| Crystal | Space group | Theory | Interband ε2 (0.5 eV) | Interband ε2 (0.75 eV) | Interband ε2 (1 eV) | Interband ε2 (1.25 eV) | Interband ε2 (1.5 eV) | Interband ε2 (2 eV) |
|---|---|---|---|---|---|---|---|---|
| SrPd$_{2}$Ag$_{10}$ | Fmmm | DFT-r2SCAN | 85 | 54 | 27 | 16 | 12 | 7.6 |
| AgIn2Ga2 | Ibam | DFT-r2SCAN | 121 | 81 | 58 | 45 | 36 | 22 |